Calculated properties

r2SCAN gives O incorporated on the F sublattice (O_{F}) in KPF6 in R-3 (4.17% O doping) a net spin moment of the cell of 1 μB and a largest spin moment on one atom of 0.747 μB. LDA gives Ge incorporated on the O sublattice (Ge_{O}) (site 2 of 2) in SrNi4O8 in R-3m (1/16 substitution) (remark: doubtful: the moment doesn't fit the electron count, so bands are partly filled on this k-mesh) a net spin moment of the cell of 1.744 μB and a largest spin moment on one atom of 0.801 μB. WC predicts that a neutral Cs-site vacancy (V_{Cs}) in Cs2SrMgBi2 in P-4m2 (24 atoms per supercell) (remark: doubtful) has a net spin moment of the cell of 0.017 μB and a largest spin moment on one atom of 0.002 μB. HLE17 predicts that neutral antisite N on the C sublattice (N_{C}) in MnC2N2S2 in P-1 (28 atoms per supercell) has a net spin moment of the cell of 1 μB and a largest spin moment on one atom of 4.545 μB. LDA gives Ti incorporated on the Al sublattice (Ti_{Al}) (site 1 of 2) in InAl2As3 in Cc (1/12 substitution) a net spin moment of the cell of 1 μB and a largest spin moment on one atom of 0.909 μB. r²SCANh gives Sb incorporated on the Mg sublattice (Sb_{Mg}) in orthorhombic MgSiN2 in Pna2_1 (25% Sb doping) a net spin moment of the cell of 1 μB and a largest spin moment on one atom of 0.144 μB. r2SCAN gives Al incorporated on the Pb sublattice (Al_{Pb}) (site 1 of 2) in ordered Sr0.5Ca0.5PbTe2 in P2/m (1/8 substitution) a net spin moment of the cell of 1 μB and a largest spin moment on one atom of 0.388 μB. r2SCAN gives Fe incorporated on the Te sublattice (Fe_{Te}) in alpha-TeO2 in P4_12_12 (1/16 substitution) a net spin moment of the cell of 4 μB and a largest spin moment on one atom of 3.046 μB. PBEsol gives Cu incorporated on the Pb sublattice (Cu_{Pb}) in PbO in I4/m (1/12 substitution) a net spin moment of the cell of 1 μB and a largest spin moment on one atom of 0.602 μB. LDA+U gives Pa incorporated on the U sublattice (Pa_{U}) in YUO4 in I4_1/amd (1/4 substitution) a net spin moment of the cell of 3 μB and a largest spin moment on one atom of 0.887 μB. TM gives a neutral Ga-site vacancy (V_{Ga}) (site 3 of 3) in Ga3Al3P4As2 in Cm (36 atoms per supercell) (remark: doubtful: the moment doesn't fit the electron count, so bands are partly filled on this k-mesh) a net spin moment of the cell of 1.115 μB and a largest spin moment on one atom of 0.229 μB. LDA predicts that Pb incorporated on the In sublattice (Pb_{In}) in In2GeSiO7 in Cm (1/6 substitution) has a net spin moment of the cell of 0.926 μB and a largest spin moment on one atom of 0.230 μB. r2SCAN gives a neutral Pt-on-Hf antisite (site 1 of 2) in Hf3FePt12 in P4/mmm (32-atom cell) (remark: doubtful) a net spin moment of the cell of 10.8 μB. PBEsol gives Pb substituting for Mo in scheelite-type CaMoO4 in I41/a (1 in 8) a net spin moment of the cell of 2 μB and a largest spin moment on one atom of 0.514 μB. r2SCAN predicts that Cu incorporated on the Ge sublattice (Cu_{Ge}) in Y2GeO5 in C2/c (1/4 substitution) has a net spin moment of the cell of 3 μB and a largest spin moment on one atom of 1.059 μB. r2SCAN predicts that a neutral Ba-site vacancy (V_{Ba}) (site 1 of 2) in 6H-BaFeO3 in P6_3/mmc (30 atoms per supercell) has a net spin moment of the cell of 22 μB and a largest spin moment on one atom of 3.794 μB. r²SCAN+rVV10 gives a neutral Cu interstitial defect (Cu_{i}) in Na2MnSnSe4 in P-4 (32 atoms per supercell) (remark: doubtful) a net spin moment of the cell of 0.333 μB and a largest spin moment on one atom of 4.384 μB. PBEsol gives a neutral Ca-site vacancy (V_{Ca}) in Ca2LaAgF8 in I4/mmm (24 atoms per supercell) a net spin moment of the cell of 2 μB and a largest spin moment on one atom of 0.554 μB. PBEsol gives Ir substituting for V in scheelite-type YVO4 in I41/a (25% Ir) a net spin moment of the cell of 2 μB and a largest spin moment on one atom of 0.823 μB. PBEsol+U gives V substituting for Cd in CdCN2 in R-3m (25% V) a net spin moment of the cell of 3 μB and a largest spin moment on one atom of 2.325 μB. LDA predicts that a neutral Sb-site vacancy (V_{Sb}) (next to 2 Al and 2 In) in ordered In0.75Al0.25Sb in Amm2 (32 atoms per supercell) (remark: doubtful) has a net spin moment of the cell of 0.319 μB and a largest spin moment on one atom of 0.015 μB. LDA gives Ti substituting for Al in 2H-CuAlO2 in P63/mmc (1 in 18) (remark: doubtful) a net spin moment of the cell of 0.000 μB and a largest spin moment on one atom of 0.000 μB. PBEsol gives Y incorporated on the Sn sublattice (Y_{Sn}) in pyrite-type SnO2 (1/8 substitution) a net spin moment of the cell of 1 μB and a largest spin moment on one atom of 0.086 μB. r²SCAN+rVV10 predicts that Cd incorporated on the Cr sublattice (Cd_{Cr}) in MnCrF5 in C2/c (25% Cd doping) has a net spin moment of the cell of 28 μB and a largest spin moment on one atom of 4.183 μB. r2SCAN predicts that Sb incorporated on the S sublattice (Sb_{S}) in In2S2Te in I4_1md (1/12 substitution) (remark: doubtful) has a net spin moment of the cell of 0.333 μB and a largest spin moment on one atom of 0.082 μB. rev-vdW-DF2 gives Br incorporated on the Se sublattice (Br_{Se}) (site 3 of 7) in ordered Ga0.625Al0.375Te0.125Se0.875 in P3m1 (1/21 substitution) (remark: doubtful) a net spin moment of the cell of 0.303 μB and a largest spin moment on one atom of 0.013 μB. r2SCAN gives a neutral Cu interstitial defect (Cu_{i}) in CrF5 in C2/c (36 atoms per supercell) (remark: doubtful: the moment doesn't fit the electron count, so bands are partly filled on this k-mesh) a net spin moment of the cell of 10.2 μB and a largest spin moment on one atom of 1.550 μB. LDA gives Zn incorporated on the As sublattice (Zn_{As}) in NaCl-type UAs (1/16 substitution) (remark: doubtful) a net spin moment of the cell of 33.61 μB. PBEsol predicts that Ag substituting for Ir in Ti2IrAl3 in P63/mmc (1 in 6) (remark: doubtful) has a net spin moment of the cell of 3.991 μB. TASK gives a neutral Br vacancy in CaInClBr2 in Cmcm (30-atom cell) a net spin moment of the cell of 1 μB and a largest spin moment on one atom of 0.115 μB. r2SCAN predicts that Pb incorporated on the Cu sublattice (Pb_{Cu}) in K2CuNbS4 in Fddd (1/4 substitution) has a net spin moment of the cell of 1 μB and a largest spin moment on one atom of 0.201 μB. HSE06 predicts that a neutral Cu-on-Sn antisite in a sheet of Cu2SnBr6 (36-atom cell) has a net spin moment of the cell of 1 μB and a largest spin moment on one atom of 0.529 μB.